amorphous In-Zn mixed oxide with a molar In-to-Zn ratio of 1:2, O atom (neighbours Zn at 2.02 Å (which has 4 O), In at 2.12 Å (5 O), Zn at 2.16 Å (5 O), In at 2.19 Å (4 O); 2.85 Å from the defect) at an O vacancy (charge 0; the missing O was bonded to 2 In and 1 Zn; nearest metals Zn at 1.6 Å, In at 1.7 Å, In at 1.8 Å, In at 3.3 Å and Zn at 3.6 Å) by HSE06 on r²SCAN geometries (remark: such values missed their lab check; a learned potential made the glass) -> C_Q(¹⁷O) 3.32 MHz, quadrupole asymmetry parameter η 0.05
reaction RuCp2* → Ru(Cp)* + (Cp)* on Ru(0001) precovered with 3.8 CO per nm², 1.59 nm² of surface per periodic cell by harmonic transition-state theory on optB88-vdW//rev-vdW-DF2 (remark: the same calculation in rev-vdW-DF2 missed its lab check on clean surfaces' barriers; the saddle is mainly another motion than the bond's breaking; may be too fast, as any rise to the separated fragments isn't counted) -> log10 k<sub>fwd</sub> (s⁻¹) at 200 °C -1.2, log10 k<sub>fwd</sub> (s⁻¹) at 300 °C 1.2, log10 k<sub>fwd</sub> (s⁻¹) at 400 °C 2.9